Calculated properties

[r²SCAN+rVV10] Ru (0001), bare, reaction RuO4 → RuO3* + O* at a full inhibitor layer of butanethiol (bound by BuSH → C4H9S* + ½ H2; 5.7 per nm²), 1.57 nm² surface unit cell (remark: not checked against measurements; the inhibitors move aside, over an unknown barrier): ΔE_rxn (separated reactants → adsorbed products) = -3.31 eV
[RPBE//rev-vdW-DF2] the reaction TiBr4* + H* → TiBr3* + HBr* on Si/Ti-terminated C54-TiSi2(131) (axes a < b < c) (remark: this method puts whole depositions too far uphill): reaction energy E_rxn, non-interacting separate adsorbates = 0.77 eV
[optB88-vdW//r²SCAN+rVV10] α-cristobalite SiO2(101) with 4.9 single silanols per nm², reaction C3H9OSi* + H* → C3H10OSi at a full inhibitor layer of (dimethylamino)trimethylsilane (bound by SiMe3(NMe2) + H* → SiC3H9* + C2H7N; 2.5 per nm²), 1.63 nm² cell (remark: r2SCAN+rVV10 missed its lab check on layers' densities and losses): reaction energy to the separated products = 5.20 eV
[rev-vdW-DF2//r²SCAN+rVV10] amorphous Si3N4 with 4.3 NH2 and 4.3 NH per nm², reaction N-H* + MoCl5 → N-MoCl4* + HCl at a full inhibitor layer of 2,2,6,6-tetramethyl-3,5-heptanedione (enol) (bound by Hthd + NH2* → C11H19O2* + NH3; 1.7 per nm²), 1.16 nm² cell (remark: not checked against measurements; its edge-sharing tetrahedra may be unusually reactive; one patch of a glass that a learned potential made; the by-product is still bonded; the slab has a lower form): E_rxn (isolated reactants to intermediate, byproduct retained) = 1.04 eV
[r²SCAN+rVV10//rev-vdW-DF2] elementary step MoO2(NH2)* → MoO2* + NH2* on the Mo/N termination of β-Mo2N(001) (remark: this method puts whole depositions too far uphill): reaction energy E_rxn, non-interacting separate adsorbates = -0.05 eV
[r²SCAN+rVV10] uncovered W(110) surface, etch step XeF2(g) → F (on 1 W) + XeF (on 3 W) (XeF2 breaking its Xe-F bond), surface unit cell of 1.13 nm² (remark: not checked against measurements): reaction energy from the separated reactants to the product = -3.53 eV
[r²SCAN+rVV10//rev-vdW-DF2] NH_ads → H_ads + N_ads on CoSi2(111), Si-terminated (remark: not checked against measurements; the surface itself rearranges): reaction energy E_rxn, non-interacting separate adsorbates = 0.35 eV
[r²SCAN+rVV10//rev-vdW-DF2] reaction Al(C2H5)(acac)* → Al(C2H5)* + acac* on Al-terminated RuAl(100), acac: acetylacetonate (remark: this method puts whole depositions too far uphill): reaction energy E_rxn, non-interacting separate adsorbates = 2.37 eV